| Formula | Space group | System | Theory | Remark | Classical capture barrier from the configuration-coordinate curves (hole capture at charge -1) [eV] |
|---|---|---|---|---|---|
| monoclinic ZrO2 | P21/c | Be on Zr's site, net spin 0 μB at charge 0 and 1 μB at charge -1, in a metastable form at charge 0 | DD-r2SCAN | it has rearranged away from the named sites; the same atoms are lower as another defect; a lower electronic state was found; one charge is never the lowest (negative U); the host also self-traps holes; such barriers missed their lab check, and real ones can be far lower | 0.31 |